Computed values

monoclinic zirconium(IV) oxide, Sr_Zr–Vac_O complex, in its lowest form at each charge
functional: hybrid DFT (HSE06)
remark: the supercell may bias an open shell's anisotropy; not checked against measurements
thermodynamic transition level ε(0/-1) relative to the valence band maximum at a hydrostatic volumetric strain of -1.5%: 4.328 eV
thermodynamic transition level ε(0/-1) relative to the valence band maximum at a hydrostatic volumetric strain of +1.5%: 4.339 eV
ε(0/-1) − E_VBM at -2% biaxial (001) strain: 4.464 eV
ε(0/-1) − E_VBM at +2% biaxial (001) strain: 4.276 eV
ε(0/-1) − E_VBM under [100] uniaxial stress at -1% strain: 4.359 eV
ε(0/-1) − E_VBM under [100] uniaxial stress at +1% strain: 4.298 eV

GaP (gallium monophosphide), Nb_Ga center, in its lowest form at each charge
functional: hybrid DFT (HSE06)
remark: the spin is unsure; not checked against measurements
thermodynamic transition level ε(0/-1) relative to the valence band maximum at a hydrostatic volumetric strain of -1.5%: 2.134 eV
thermodynamic transition level ε(0/-1) relative to the valence band maximum at a hydrostatic volumetric strain of +1.5%: 2.154 eV
charge transition level ε(0/-1) relative to the VBM at -2% biaxial strain in the (001) plane, most favorable defect orientation: 1.986 eV
(0/-1) charge transition level above the VBM at -1% strain under uniaxial stress along [110], most favorable defect orientation: 2.066 eV
(0/-1) charge transition level above the VBM at +1% strain under uniaxial stress along [110], most favorable defect orientation: 2.102 eV

α-quartz silicon(IV) oxide, C_O–Hf_Si complex, in its lowest form at each charge
functional: hybrid DFT (HSE06)
remark: depends on the cell's size; the pair may not be bound; the supercell may bias an open shell's anisotropy; its two charges lie on unlike sites or axes; not checked against measurements
thermodynamic transition level ε(+1/0) relative to the valence band maximum at a hydrostatic volumetric strain of -1.5%: 3.054 eV
thermodynamic transition level ε(+1/0) relative to the valence band maximum at a hydrostatic volumetric strain of +1.5%: 2.907 eV
ε(+1/0) − E_VBM at -2% biaxial (001) strain: 3.057 eV
ε(+1/0) − E_VBM at +2% biaxial (001) strain: 2.858 eV
(+1/0) charge transition level above the VBM at -1% strain under uniaxial stress along [100], most favorable defect orientation: 3.023 eV
(+1/0) charge transition level above the VBM at +1% strain under uniaxial stress along [100], most favorable defect orientation: 2.988 eV

cubic Y2O3 (Ia-3), Zr on Y's site next to interstitial O, in its lowest form at each charge
functional: hybrid DFT (HSE06)
remark: not checked against measurements
thermodynamic transition level ε(+1/-1) relative to the valence band maximum at a hydrostatic volumetric strain of -1.5%: 1.839 eV
thermodynamic transition level ε(+1/-1) relative to the valence band maximum at a hydrostatic volumetric strain of +1.5%: 1.834 eV
charge transition level ε(+1/-1) relative to the VBM at -2% biaxial strain in the (001) plane, most favorable defect orientation: 1.855 eV
charge transition level ε(+1/-1) relative to the VBM at +2% biaxial strain in the (001) plane, most favorable defect orientation: 1.822 eV
(+1/-1) charge transition level above the VBM at -1% strain under uniaxial stress along [110], most favorable defect orientation: 1.842 eV
(+1/-1) charge transition level above the VBM at +1% strain under uniaxial stress along [110], most favorable defect orientation: 1.846 eV

HfZrO4 (Pc), La on Zr's site next to Ta on Hf's site, an ordered alloy, in its lowest form at each charge
functional: hybrid DFT (HSE06)
remark: the supercell may bias an open shell's anisotropy; not checked against measurements
thermodynamic transition level ε(0/-1) relative to the valence band maximum at a hydrostatic volumetric strain of -1.5%: 4.848 eV
thermodynamic transition level ε(0/-1) relative to the valence band maximum at a hydrostatic volumetric strain of +1.5%: 4.778 eV
ε(0/-1) − E_VBM at -2% biaxial (001) strain: 4.855 eV
ε(0/-1) − E_VBM at +2% biaxial (001) strain: 4.807 eV
ε(0/-1) − E_VBM under [100] uniaxial stress at -1% strain: 4.774 eV
ε(0/-1) − E_VBM under [100] uniaxial stress at +1% strain: 4.839 eV

α-aluminum(III) oxide (No. 167), Hf_Al–Mg_Al complex, in its lowest form at each charge
functional: hybrid DFT (HSE06)
remark: the supercell may bias an open shell's anisotropy; not checked against measurements
thermodynamic transition level ε(+1/0) relative to the valence band maximum at a hydrostatic volumetric strain of -1.5%: 0.355 eV
thermodynamic transition level ε(+1/0) relative to the valence band maximum at a hydrostatic volumetric strain of +1.5%: 0.406 eV
ε(+1/0) − E_VBM at -2% biaxial (001) strain: 0.238 eV
ε(+1/0) − E_VBM at +2% biaxial (001) strain: 0.325 eV
(+1/0) charge transition level above the VBM at -1% strain under uniaxial stress along [100], most favorable defect orientation: 0.356 eV
(+1/0) charge transition level above the VBM at +1% strain under uniaxial stress along [100], most favorable defect orientation: 0.377 eV

GaN (gallium mononitride), Li_Ga–Li_i complex, in its lowest form at each charge
functional: hybrid DFT (HSE06)
remark: not checked against measurements
thermodynamic transition level ε(0/-1) relative to the valence band maximum at a hydrostatic volumetric strain of -1.5%: 0.570 eV
thermodynamic transition level ε(0/-1) relative to the valence band maximum at a hydrostatic volumetric strain of +1.5%: 0.636 eV
ε(0/-1) − E_VBM at -2% biaxial (001) strain: 0.445 eV
ε(0/-1) − E_VBM at +2% biaxial (001) strain: 0.604 eV
(0/-1) charge transition level above the VBM at -1% strain under uniaxial stress along [100], most favorable defect orientation: 0.539 eV
(0/-1) charge transition level above the VBM at +1% strain under uniaxial stress along [100], most favorable defect orientation: 0.591 eV

Si2N2O (Cmc21), B on Si's site next to B on Si's site, in its lowest form at each charge
functional: hybrid DFT (HSE06)
remark: the pair may not be bound; the supercell may bias an open shell's anisotropy; not checked against measurements
thermodynamic transition level ε(-1/-2) relative to the valence band maximum at a hydrostatic volumetric strain of -1.5%: 2.557 eV
thermodynamic transition level ε(-1/-2) relative to the valence band maximum at a hydrostatic volumetric strain of +1.5%: 2.475 eV
ε(-1/-2) − E_VBM at -2% biaxial (001) strain: 2.692 eV
ε(-1/-2) − E_VBM at +2% biaxial (001) strain: 2.404 eV
ε(-1/-2) − E_VBM under [100] uniaxial stress at -1% strain: 2.563 eV
ε(-1/-2) − E_VBM under [100] uniaxial stress at +1% strain: 2.460 eV

Si (elemental silicon), Au_Si–Sn_Si complex, in its lowest form at each charge
functional: hybrid DFT (HSE06)
remark: the spin is unsure
thermodynamic transition level ε(+1/0) relative to the valence band maximum at a hydrostatic volumetric strain of -1.5%: 0.341 eV
thermodynamic transition level ε(+1/0) relative to the valence band maximum at a hydrostatic volumetric strain of +1.5%: 0.338 eV
charge transition level ε(+1/0) relative to the VBM at -2% biaxial strain in the (001) plane, most favorable defect orientation: 0.346 eV
charge transition level ε(+1/0) relative to the VBM at +2% biaxial strain in the (001) plane, most favorable defect orientation: 0.153 eV
(+1/0) charge transition level above the VBM at -1% strain under uniaxial stress along [110], most favorable defect orientation: 0.260 eV
(+1/0) charge transition level above the VBM at +1% strain under uniaxial stress along [110], most favorable defect orientation: 0.315 eV

beta-Ga2O3 (C2/m), Be on Ga's site next to Fe on Ga's site, in its lowest form at each charge
functional: hybrid DFT (HSE06)
remark: the supercell may bias an open shell's anisotropy; not checked against measurements
thermodynamic transition level ε(+1/0) relative to the valence band maximum at a hydrostatic volumetric strain of -1.5%: 0.872 eV
thermodynamic transition level ε(+1/0) relative to the valence band maximum at a hydrostatic volumetric strain of +1.5%: 0.795 eV
ε(+1/0) − E_VBM at -2% biaxial (001) strain: 0.945 eV
ε(+1/0) − E_VBM at +2% biaxial (001) strain: 0.632 eV
ε(+1/0) − E_VBM under [100] uniaxial stress at -1% strain: 0.869 eV
ε(+1/0) − E_VBM under [100] uniaxial stress at +1% strain: 0.790 eV

HfO2 (Pca21), Mg on Hf's site next to Zr on Hf's site, in its lowest form at each charge
functional: hybrid DFT (HSE06)
remark: its two charges lie on unlike sites or axes; not checked against measurements
thermodynamic transition level ε(0/-2) relative to the valence band maximum at a hydrostatic volumetric strain of -1.5%: 1.388 eV
thermodynamic transition level ε(0/-2) relative to the valence band maximum at a hydrostatic volumetric strain of +1.5%: 1.391 eV
ε(0/-2) − E_VBM at -2% biaxial (001) strain: 1.413 eV
ε(0/-2) − E_VBM at +2% biaxial (001) strain: 1.350 eV
ε(0/-2) − E_VBM under [100] uniaxial stress at -1% strain: 1.400 eV
ε(0/-2) − E_VBM under [100] uniaxial stress at +1% strain: 1.376 eV

AlN (aluminium nitride), Be_Al–Vac_Al complex, in its lowest form at each charge
functional: hybrid DFT (HSE06)
remark: the spin is unsure; the pair may not be bound; not checked against measurements
thermodynamic transition level ε(-1/-2) relative to the valence band maximum at a hydrostatic volumetric strain of -1.5%: 2.302 eV
thermodynamic transition level ε(-1/-2) relative to the valence band maximum at a hydrostatic volumetric strain of +1.5%: 2.256 eV
ε(-1/-2) − E_VBM at -2% biaxial (001) strain: 2.489 eV
ε(-1/-2) − E_VBM at +2% biaxial (001) strain: 2.030 eV
(-1/-2) charge transition level above the VBM at -1% strain under uniaxial stress along [100], most favorable defect orientation: 2.327 eV
(-1/-2) charge transition level above the VBM at +1% strain under uniaxial stress along [100], most favorable defect orientation: 2.235 eV

cuprite red copper oxide, Na_Cu–Zn_Cu complex, in its lowest form at each charge
functional: hybrid DFT (HSE06)
remark: the supercell may bias an open shell's anisotropy; its two charges lie on unlike sites or axes; it may have changed its form; not checked against measurements
thermodynamic transition level ε(+1/0) relative to the valence band maximum at a hydrostatic volumetric strain of -1.5%: 1.420 eV

zinc-blende InP (F-43m), Nb on In's site, in its lowest form at each charge
functional: hybrid DFT (HSE06)
thermodynamic transition level ε(+2/+1) relative to the valence band maximum at a hydrostatic volumetric strain of -1.5%: 0.225 eV
thermodynamic transition level ε(+2/+1) relative to the valence band maximum at a hydrostatic volumetric strain of +1.5%: 0.268 eV
charge transition level ε(+2/+1) relative to the VBM at -2% biaxial strain in the (001) plane, most favorable defect orientation: 0.124 eV
charge transition level ε(+2/+1) relative to the VBM at +2% biaxial strain in the (001) plane, most favorable defect orientation: 0.136 eV
(+2/+1) charge transition level above the VBM at -1% strain under uniaxial stress along [110], most favorable defect orientation: 0.182 eV
(+2/+1) charge transition level above the VBM at +1% strain under uniaxial stress along [110], most favorable defect orientation: 0.218 eV

diamond (carbon), Ge_C–Mg_C complex, in its lowest form at each charge
functional: hybrid DFT (HSE06)
thermodynamic transition level ε(+1/0) relative to the valence band maximum at a hydrostatic volumetric strain of -1.5%: 0.458 eV
thermodynamic transition level ε(+1/0) relative to the valence band maximum at a hydrostatic volumetric strain of +1.5%: 0.485 eV
charge transition level ε(+1/0) relative to the VBM at -2% biaxial strain in the (001) plane, most favorable defect orientation: 0.398 eV
charge transition level ε(+1/0) relative to the VBM at +2% biaxial strain in the (001) plane, most favorable defect orientation: 0.380 eV
(+1/0) charge transition level above the VBM at -1% strain under uniaxial stress along [110], most favorable defect orientation: 0.418 eV
(+1/0) charge transition level above the VBM at +1% strain under uniaxial stress along [110], most favorable defect orientation: 0.429 eV